Computed values

alpha-quartz SiO2 in P3221, B on Si's site next to Ge on Si's site, net spin 1 μB at charge -2 and 0 μB at charge -3, in a metastable form at charge -2 by DD-r2SCAN (remark: it has rearranged away from the named sites; one charge is never the lowest (negative U); the pair isn't bound at some charges; an unsure charge correction) => (3-/2-) CTL above the VBM 7.15 eV, (3-/2-) CTL below the CBM 3.43 eV